## strontium magnesium cadmium phosphide SrMgCdP2 (C2/m)
PBEsol results
mean atomic volume: 22.9 Å³/atom